First-principles data

YFI2 [P63/mmc] / vdW-DF3-opt1 / lowest optical phonon at the zone centre (negative if imaginary): 17.12 cm⁻¹
Y3Fe2Hg [P4/mmm, #123] / HISS (remark: not the ground state; doubtful) / lowest optical phonon at the zone centre (negative if imaginary): 62.01 cm⁻¹
Hg5ZnSe2Te4 [P3m1, #156] / DFT (PBEsol) / lowest optical phonon at the zone centre (negative if imaginary): 15.02 cm⁻¹
Y2CuZn [P4/mmm, #123] / DFT (PBEsol) / lowest optical phonon at the zone centre (negative if imaginary): 98.81 cm⁻¹
Al3AsSb2 [Imm2] / DFT (PBEsol) / lowest optical phonon at the zone centre (negative if imaginary): 62.33 cm⁻¹
HfZn5 [Cmmm, #65] / hybrid DFT (HSE06) / lowest optical phonon at the zone centre (negative if imaginary): 91.74 cm⁻¹
PoGa2S4 [I4/m, #87], under biaxial strain of +3.6% in the (001) plane / DFT (PBEsol) / lowest optical phonon at the zone centre (negative if imaginary): 90.25 cm⁻¹ / mean electronic relative permittivity: 7.267 / long-wavelength refractive index (mean over directions): 2.696 / birefringence (extraordinary less ordinary index): -0.392
aluminum(III) oxide [P6_3/mmc, #194], at 12 GPa / DFT (PBEsol) / lowest optical phonon at the zone centre (negative if imaginary): 160.5 cm⁻¹ / mean lattice thermal conductivity at 300 K: 26.16 W/(m K) / lattice thermal conductivity across the c axis at 300 K: 25.51 W/(m K) / lattice thermal conductivity along the c axis at 300 K: 27.46 W/(m K) / mean lattice thermal conductivity at 300 K with a single isotope of each element: 26.19 W/(m K) [expt.: Al2O3 (corundum, R-3c) at ambient pressure: thermal conductivity 0.3 W/(cm K), or 30 W/(m K) (in the basal plane, 298 K); Al2O3 (hexagonal, R-3c) at ambient pressure: thermal conductivity 30 W/(m K); Al2O3 (sapphire, R-3c) at ambient pressure: thermal conductivity 0.4 W/(cm K) (single crystal, along c, 300 K)]